Computed values

HSE03 gives B₂CoNi₄Pd (Pm, No. 6) a density of states within about 0.4 eV of the Fermi level of 0.427 states/eV per atom, a spin polarisation near the Fermi level of -23.32 % and a largest spin moment on one atom of 2.212 μB.
r2SCAN predicts that the neutral B interstitial (Bᵢ) in CuMgPd₂ (P4/mmm, No. 123) (32-atom cell) has a density of states within about 0.4 eV of the Fermi level of 0.250 states/eV per atom.
optB86b-vdW predicts that a neutral Ti-on-Pt antisite defect (TiPt) (site 1 of 2) in Pt₃Te₈Ti (P-3m1, No. 164) (36-atom cell, from the pure elements) (remark: doubtful: it includes the strain energy of another functional's geometry) has a formation energy of -0.22 eV.
r2SCAN+D3(BJ) predicts that HfSe₆Ti₂ (P-31m, No. 162) has a lattice constant a of 6.261 Å, a lattice constant c of 6.097 Å, a density of 6.001 g/cm³, a mean distance to the nearest neighbour of 2.572 Å and a mean spacing of the layers of 6.097 Å.
r2SCAN+rVV10 gives the neutral O interstitial (Oᵢ) in CoIn₃Y₈ (P6₃mc, No. 186) (24-atom cell) a theoretical gap between filled and empty levels of 0.000 eV.
DD-RSH-CAM predicts that Cs2InCrBr6 (Fm-3m) (remark: not the ground state) has a theoretical widest gap near the Fermi level of 2.279 eV, a theoretical gap between filled and empty levels of 2.279 eV and a largest spin moment on one atom of 3.121 μB.
PBEsol predicts that Al₃Co₃Ga (R-3m, No. 166) has a density of states within about 0.4 eV of the Fermi level of 0.540 states/eV per atom, a spin polarisation near the Fermi level of 7.64 % and a largest spin moment on one atom of 0.238 μB.
HSE06 gives an isolated sheet of Mn₃Te₈V (R-3m, No. 166) (2 layers) a theoretical band gap of 0.00 eV.